| formula | space group | system | method | result |
|---|---|---|---|---|
| FeSeS | P21/c | (010) surface, 11.0 Å film | HSE | average nearest-neighbour interatomic distance 2.257 Å; film thickness (nucleus to nucleus) 9.927 Å; closest atom–atom distance 2.209 Å |
| FeAl6Ge2 | P-62m | (10-10) surface, 11.7 Å film | r2SCAN+rVV10 | workfunction 3.93 eV |
| RuIr4 | I4/m | (110) surface, 4.3 Å film | GGA-PBEsol | density of states within about 0.2 eV of the Fermi energy 1.930 states/eV per atom |
| AlIn₃N₆Sc₂ | P2/m | P_N (next to 2 Al, 3 In and 1 Sc), 1 in 12 | TASK | calculated largest gap near EF 1.063 eV; calculated E_LUMO − E_HOMO 1.063 eV |